Calculated properties

Calculations on the reaction Ru(EtCp)2 → Ru(EtCp)* + EtCp* (Ru(EtCp)2 = bis(ethylcyclopentadienyl)ruthenium) at a full inhibitor layer of acetylacetone (enol) (bound by Hacac → C5H7O2* + ½ H2; 2.7 per nm²) on bare W(110) (1.48 nm² cell, gas at 10 Pa) with transition-state theory on rev-vdW-DF2//r2SCAN+rVV10 (remark: not checked against measurements; a structure isn't fully relaxed; from a constrained structure, not a true saddle; the final products' energy is unknown; the inhibitors move aside, over an unknown barrier; with estimated vibrations) yield a common logarithm of the net per-site reaction rate in s⁻¹ at 150 °C, competition from other reactions ignored of -55.0, a common logarithm of the net per-site reaction rate in s⁻¹ at 250 °C, competition from other reactions ignored of -44.9 and a common logarithm of the net per-site reaction rate in s⁻¹ at 350 °C, competition from other reactions ignored of -37.9. Calculations on an In atom (neighbours O at 2.13, 2.16, 2.17 and 2.17 Å; nearest metal Ga at 3.03 Å; 2.0 Å from the defect) with the most spin in its sphere at an O vacancy (charge +1; the missing O was bonded to 2 In and 2 Zn; nearest metals In at 2.0 Å, Zn at 2.1 Å, Zn at 2.3 Å, In at 2.8 Å and Zn at 3.2 Å) in amorphous In-Ga-Zn oxide (In:Ga:Zn = 1:3:2) with LAK on r2SCAN geometries (remark: a learned potential made the glass; this form is never the stable one in HSE06) yield a s-like net spin within the atom's PAW radius of 0.125 electrons, a p spin population ρ_p inside the atom's PAW sphere of 0.075 electrons and a d-orbital spin population in the atom's PAW sphere of 0.005 electrons. With r2SCAN+rVV10, we obtain for an R-type MoS2 homobilayer with AbA AbA stacking (at +2% biaxial strain, sites lettered from the bottom, anions in capitals) (remark: not checked against measurements) an energy relative to AbA BcB stacking of 73.22 meV per unit cell and an interlayer distance between facing atomic planes of 3.711 Å. With r²SCAN, we obtain for an O atom (neighbours Zn at 1.92 Å (which has 4 O), In at 2.00 Å (4 O), In at 2.08 Å (5 O); 2.39 Å from the defect) at an O vacancy (charge +2; the missing O was bonded to 3 In; nearest metals In at 2.4 Å, In at 2.6 Å, In at 2.9 Å, Zn at 3.1 Å and In at 4.0 Å) in underdense amorphous InGaZnO4 of density 4.75 g/cm³ (remark: such values missed their lab check; a learned potential made the glass) a NQCC C_Q for ¹⁷O of 6.12 MHz and an EFG tensor asymmetry of 0.53. With PBEsol ΔSCF on r2SCAN+rVV10 geometries, we obtain for an N atom (in Cl2H3HfN2; bonded to H, N and Hf) of the adsorbed product of the step N-HfCl3* + N2H4 → N-HfCl2(NHNH2)* + HCl (earlier: HfCl4 binds at N-H and loses Cl as HCl) on β-Si3N4(0001) (6.0 NH2/nm², 6.0 NH/nm²) (coverage 0.67 per nm²) (remark: not checked against measurements; the product may have lower forms) a ΔBE(N 1s) vs. N bonded to 2 H and N in N2H4(g) of -3.67 eV. With ωB97M-V//ωB97X-D3(BJ), we obtain for the gas-phase dissociation GeMe2F⁺ → GeMe2 + F⁺ (remark: not checked against measurements; a structure keeps a stray imaginary mode) a ΔE of dissociation at 0 K of 14.74 eV. Calculations on an In atom (bonded to 6 O at 2.17 to 2.28 Å) in amorphous In-Ga-Zn oxide (In:Ga:Zn = 10:1:1) (defect-free, quenched sample 2) with r2SCAN with semicore states (remark: such values missed their lab check, which had only other elements; a learned potential made the glass) yield a ¹¹⁵In quadrupolar coupling constant C_Q of -157 MHz. With PBEsol, we obtain for the band of the twist of CH2 bonded to C and Si (mixed with the rock of CH3 bonded to C; the higher in wavenumber of 2 such; one mode per cell) at the reacting site after the step Si-H* + Si(nPr)(OMe)3 → Si-Si(nPr)(OMe)2* + MeOH on Si(100)-(2×1), with one H on each dimer atom (1.2 nm² cell) (remark: the product may have lower forms) a band position (harmonic approximation) of 1172 1/cm. Calculations on atomic Ti adlayer on Al-terminated Al3Ti(110) (1.4 nm² cell) with RPBE//rev-vdW-DF2 (remark: not checked against measurements; lies above a mixture of thinner and denser layers in rev-vdW-DF2; may include the slab's own magnetism; the program warned about an electronic state) yield an adsorbate formation energy averaged over the layer, 11.4 nm⁻², taking Ti(s) as the zero of energy for Ti of 0.25 eV. Calculations on one impact of a neutral 25 eV Ar atom on pristine monoclinic HfO2(-111) (incident along the normal, aimed at a point 0.1 Å from the middle of the widest gap between the top atoms, on a line that passes 0.30 Å from O 2.0 Å below the top and 1.78 Å from Hf 1.5 Å below the top, slab at 0 K, at the moment of the greatest force on the projectile) with PBEsol on r2SCAN geometries (remark: not checked against measurements; one trajectory, not a mean) yield a potential energy referenced to the undisturbed surface and a distant projectile of 12.93 eV. With harmonic transition-state theory on rev-vdW-DF2, we obtain for the reaction Zn(acac)* → Zn* + acac* on Ir(111) (acac: acetylacetonate) (remark: this method missed its lab check on barriers) a log10(k_f/s⁻¹) at 200 °C of 6.8, a log10(k_f/s⁻¹) at 300 °C of 8.0, a log10(k_f/s⁻¹) at 400 °C of 8.9 and a log10 of the reverse rate constant in s⁻¹ at 300 °C, per site at unit coverages of 9.9. With PBEsol, we obtain for HfTe3 [P21/m] (r2SCAN structure, axes b < a < c) (remark: without dispersion, so weakly bound layers or chains may lie too far apart) an average Fermi velocity of 6.83 ×10⁵ m/s. Calculations on H_i near the a-Al2O3/a-SiO2 interface (3.6 Å into the amorphous SiO2 from interface 2, bonded to 1 O at charge +1, bonded to 1 Si at charge -1) with TASK (remark: one site in one model; shallow levels aren't counted) yield a preferred charge state for a Fermi level at the valence band top of amorphous Al2O3 of 1 e and a q at E_F = E_CBM of amorphous Al2O3 of -1 e. With DD-PBE0 on HSE06 geometries, we obtain for the Ti vacancy in rutile TiO2 [P42/mnm, no. 136] (charge -3, spin 1/2, about C1 symmetry, nucleus: O with 3 Ti at 1.89 to 2.06 Å, 2.83 Å from the atom with the most spin) (remark: this charge is never the stable one) an isotropic ¹⁷O HFCC of -3.49 MHz, an anisotropic ¹⁷O hyperfine coupling constant b (A∥ = a + 2b) of -4.39 MHz, a ¹⁷O C_Q of 1.62 MHz and a local spin population from Voronoi analysis of 0.024 electrons. Calculations on interstitial Cr in B-Ta2O5 [C2/c] with DD-RSH-CAM (remark: a lower state may be missing; less sure for a partly filled d or f shell; an unsure finite-size correction; a charge may not be stable; this method missed its lab check) yield an ε(4+/5+) − E_v of 0.95 eV and an E_c − ε(4+/5+) of 4.71 eV. With CCSD(T)//ωB97X-D3(BJ), we obtain for the gas-phase dissociation AsFBr → AsBr + F (remark: not checked against measurements) a BDE(0 K) of 4.28 eV. With rev-vdW-DF2, we obtain for cyclo[C(C(CH2)(CH3))CH(O)CHC(CH2)CHCH](ads) + O(ads) → cyclo[C(C(CH2)2)CH(O)CHC(CH2)CHCH](ads) + OH(ads) on Ru(0001) a stretched C-H bond length in the TS geometry (bond breaking) of 1.43 Å, a transition-state H–O distance for the bond being formed of 1.37 Å, a ν_imag of the transition state (magnitude, slab frozen) of 1459 1/cm, a net adsorbate charge at the transition state from Bader analysis of -1.79 e and a ZPVE correction to the forward barrier height of -0.16 eV. With HSE06, we obtain for the In vacancy in bixbyite In2O3 [Ia-3, no. 206] (on the In site with 6 O neighbours at a mean 2.19 Å, net spin 3 μB at charge +2 and 2 μB at charge +1) (remark: the same atoms are lower as another defect; the spin is unsure; the host also self-traps holes; such energies were too low in their lab check) an E_opt (vertical), hole photoionization to the valence band from charge +2 of 1.66 eV. Calculations on threefold-coordinated Si atom bonded to two N and one O, close to the Si2N2O/Si(001) interface (3.4 Å into the amorphous Si2N2O from interface 2, total charge 0, reaction: Si-H + H2O → Si-OH + H2) with RPBE + transition-state theory with a kT/h prefactor (remark: one path at one site in one model; not checked against measurements) yield a log10 k_f (k_f in s⁻¹, ZPE-corrected) at 125 °C of -7.4, a log10 k_f (k_f in s⁻¹, ZPE-corrected) at 400 °C of 1.1, a log10(k_rev/s⁻¹) with zero-point energy correction at 125 °C of -14.8 and a log10(k_rev/s⁻¹) with zero-point energy correction at 400 °C of -3.2. With r²SCAN, we obtain for a Zn atom (bonded to 4 O at 1.95 to 2.04 Å) in amorphous In-Ga-Zn-O (In:Ga:Zn = 2:2:1) (defect-free, quenched sample 4) (remark: such values missed their lab check; a learned potential made the glass) a nuclear quadrupole coupling constant C_Q of ⁶⁷Zn of -4.4 MHz and an EFG tensor asymmetry of 0.81. With r²SCAN, we obtain for an In atom (with a share of the trapped electrons; neighbours O at 2.16, 2.22, 2.25, 2.32 and 2.33 Å; nearest metal In at 2.88 Å; 1.8 Å from the defect) at an O vacancy (charge 0; the missing O was bonded to 3 In; nearest metals In at 1.7 Å, In at 1.8 Å, In at 2.2 Å, In at 3.2 Å and Ga at 3.6 Å) in amorphous In-Ga-Zn oxide (In:Ga:Zn = 3:1:1) (remark: such values missed their lab check, which had only other elements; a learned potential made the glass) a ¹¹⁵In quadrupolar coupling constant C_Q of 175 MHz and an EFG tensor asymmetry of 0.81. With transition-state theory on rev-vdW-DF2//r2SCAN+rVV10, we obtain for the reaction O-H* + Ir(MeCp)(chd) → O-Ir(chd)* + MeCpH (first ligand exchange; chd = 1,3-cyclohexadiene) on α-cristobalite SiO2(101) with 4.9 single silanols per nm² (1.63 nm² cell) (remark: r2SCAN+rVV10 missed its lab check on barriers; the products lie above the transition state) a log10 of the rate constant in s⁻¹ from the adsorbed state at 100 °C of -5.7, a log10 of the rate constant in s⁻¹ from the adsorbed state at 200 °C of -1.9, a log10 of the rate constant in s⁻¹ from the adsorbed state at 300 °C of 0.5 and a log10 of the rate constant in s⁻¹ from the adsorbed state at 400 °C of 2.3. Calculations on MoO2Br2 adsorbed on a full inhibitor layer of acetylacetone (enol) (bound by Hacac → C5H7O2* + ½ H2; 3.3 per nm²), less one molecule per cell, on bare Mo(110) (1.54 nm² cell) with r2SCAN+rVV10 (remark: not checked against measurements) yield a molecular adsorption energy (negative if bound) of -4.72 eV. With HSE06 on r2SCAN geometries, we obtain for MgO [Fm-3m, no. 225] (in shear on (001) along [110], other stresses relaxed) (remark: the same calculation in r2SCAN missed its lab check) a theoretical shear strength estimated at the r2SCAN peak-stress strain of 25.0 GPa.